Simulation summary

Compound & System & Theory & Remark & Adsorption-induced vacuum level shift ΔE_vac (relative to the surface without adsorbate) [eV] \\
\hline
(101) surface of α-cristobalite SiO₂ with a single-silanol density of 4.9 nm⁻² & adsorbed product of the step O-Zr(NEtMe)3* + NH3 → O-Zr(NH2)(NEtMe)2* + HNEtMe (earlier: Zr(NEtMe)4 binds at O-H and loses NEtMe as HNEtMe), at a coverage of 0.61/nm² & r2SCAN on r2SCAN+rVV10 geometries & the product may have lower forms & -0.49 \\